- AlCuN4Si2 (space group No. 7), (010) slab: r2SCAN meta-GGA ionization energy 4.58 eV
- BeGa2GeN4 (space group No. 31), (110) slab: r2SCAN meta-GGA ionization energy 6.18 eV
- CsBiTe2 (cesium bismuth telluride) (space group No. 164), (10-10) slab: r²SCAN+rVV10 ionization energy 4.61 eV
- As2O5Si (space group No. 57), (001) slab: r2SCAN meta-GGA ionization energy 6.36 eV
- lithium imide (space group No. 62), (100) slab: r2SCAN meta-GGA ionization energy 3.47 eV
- Hf2N2Se (space group No. 164), (0001) slab: r2SCAN meta-GGA ionization energy 6.22 eV
- Nb3AsS6 (space group P63/mcm), (0001) surface: r2SCAN meta-GGA ionization energy 4.52 eV
- half-Heusler CdLiP (space group No. 216), (110) slab: r²SCAN+rVV10 ionization energy 4.44 eV
- Sr2NiO4 (strontium nickel oxide) (space group No. 62), (210) slab: r2SCAN meta-GGA ionization energy 4.70 eV
- Ba2RuH6 (barium ruthenium hydride) (space group No. 225), (111) slab: r²SCAN+rVV10 ionization energy 2.87 eV
- PdPtF8 (space group C2), (10-1) surface: r²SCAN+rVV10 ionization energy 8.98 eV
- silicon monoselenide (space group No. 36), (010) slab: r²SCAN+rVV10 ionization energy 5.21 eV
- sodium orthovanadate (space group No. 74), (101) slab: r2SCAN meta-GGA ionization energy 5.45 eV
- In3GaSe3 (indium gallium selenide) (space group No. 58), (100) slab: r2SCAN meta-GGA ionization energy 4.95 eV
- AgCuKS4Sb (space group No. 82), (100) slab: r²SCAN+rVV10 ionization energy 5.10 eV
- C2O7S (space group No. 4), (10-3) slab: r²SCAN+rVV10 ionization energy 8.62 eV
- sulfur trioxide (space group No. 122), (100) slab: r2SCAN meta-GGA ionization energy 9.86 eV
- lead selenate (space group No. 88), (001) slab: r2SCAN meta-GGA ionization energy 7.52 eV
- Dy2O3 (space group Pnma), (100) surface: r2SCAN meta-GGA (remark: 4f levels left out) ionization energy 6.28 eV
- Er2Rb3S6Sb (space group No. 12), (10-1) slab: r2SCAN meta-GGA (remark: 4f levels left out) ionization energy 4.31 eV
- manganese germanium nitride (space group No. 33), (110) slab: r2SCAN meta-GGA ionization energy 4.30 eV
- CuBe4AlO6 (copper beryllium aluminum oxide) (space group No. 194), (10-10) slab: r²SCAN+U ionization energy 4.19 eV
- As4CdIn4Se (space group No. 160), (11-20) slab: r²SCAN+rVV10 ionization energy 5.22 eV
- BaHfN2 (space group P4/nmm), (001) surface: r2SCAN meta-GGA ionization energy 2.06 eV
- As3GeKSi2 (space group No. 12), (001) slab: r²SCAN+rVV10 ionization energy 4.13 eV
- GeS3Sc (space group No. 148), (0001) slab: r2SCAN meta-GGA ionization energy 6.58 eV
- LiBa2ScSi2 (lithium barium scandium silicide) (space group No. 115), (001) slab: r2SCAN meta-GGA ionization energy 1.88 eV
- In3S3Si4 (space group No. 164), (0001) slab: r²SCAN+rVV10 ionization energy 5.85 eV
- Hf2ZrO5S (space group P21/c), (100) surface: r²SCAN+rVV10 ionization energy 7.29 eV
- O12Rb2Ta2TeW (space group No. 12), (101) slab: r2SCAN meta-GGA ionization energy 4.70 eV
- Mg2ZnO3 (space group Immm), (130) surface: r2SCAN meta-GGA ionization energy 5.03 eV
- Li2LaOs2O7 (space group Cmc21), (100) surface: r2SCAN meta-GGA ionization energy 3.91 eV